First-principles data

## CsKU2O7 (space group P4/mmm)
r2SCAN results
mean net atomic charge of Cs from Bader analysis: 0.91 e
mean net atomic charge of K from Bader analysis: 0.85 e
mean net atomic charge of U from Bader analysis: 3.00 e
mean net atomic charge of O from Bader analysis: -1.11 e